Simulation summary

T-phase (P42/nmc) HfO2 (110) film with 8 layers of metal ions and vacuum on both sides, 2 oxygen per 26 Å² of each face exchanged for 2 fluorine apiece, indices for lattice parameters 3.6, 3.6 and 5.2 Å by r2SCAN+rVV10 (remark: not checked against measurements; it may have no barrier to the lower form; only metastable) → vertical distance from cation layer 7 to cation layer 8, counted from the face where the vacuum level is higher 2.665 Å